Computed values

second transition state of attack by aqueous HF with H3O⁺ on the Ga2O3 model cluster GaF2(H2O)-OGa(OH)2(H2O) (Ga–O cleavage pathway), 3 further explicit waters, etchant at 1 mol/L, its parts already together, a path on which the metal first binds the new group; at this point: Ga-O breaks
functional: B3LYP-D4/C-PCM
Ga–O distance to the leaving group: 3.023 Å
magnitude of the unstable-mode frequency: 56 1/cm

gaseous Ga(acac)⁻, doublet, anion of: (acetylacetonato)gallium
functional: ωB97X-D3(BJ)
distance from central Ga to ligand O: 1.934 Å
O–Ga–O angle: 95 degrees

gaseous Ga(OtBu)
functional: PBE0-D3(BJ)
Ga-O internuclear separation (center-ligand): 1.788 Å
intrinsic atomic orbital (IAO) charge of the central Ga atom: 0.41 e
Bader charge of the central Ga atom: 0.68 e

third transition state in the aqueous cleavage of the Ga-O bond of Ga(OH)2(H2O)-OSn(OH)3 (a cluster model of an oxide of In, Ga, Zn or Sn, such as IGZO or ITO) by oxalic acid, 3 further explicit waters, etchant at 1 mol/L, a path on which the metal first binds the new group; at this point: Ga-O breaks
functional: B3LYP-D4/C-PCM
Ga–O distance to the leaving group: 2.620 Å
magnitude of the unstable-mode frequency: 89 1/cm

gaseous Ga(hfac)⁻, doublet, anion of: (hexafluoroacetylacetonato)gallium
functional: ωB97X-D3(BJ)
distance from central Ga to ligand O: 1.964 Å
O–Ga–O angle: 92 degrees

intermediate in the aqueous cleavage of the Ga-O bond of GaF2(H2O)-OGa(OH)2(H2O) (a cluster model of Ga2O3) by H2O2 (keeping its O-O bond), 3 further explicit waters, etchant at 1 mol/L, a path on which the metal first binds the new group; at this point: with the bond whole and a new group other than water on the metal
functional: B3LYP-D4/C-PCM
Ga–O distance to the leaving group: 1.985 Å

third transition state in the aqueous cleavage of the Ga-O bond of [Ga(OH)3-OSi(OH)3]⁻ (a cluster model of a silicate of Ga) by HF with H3O⁺, 3 further explicit waters, etchant at 1 mol/L, its parts already together, a path on which the metal first binds the new group; at this point: Ga-O breaks
functional: B3LYP-D4/C-PCM
Ga–O distance to the leaving group: 2.669 Å
magnitude of the unstable-mode frequency: 76 1/cm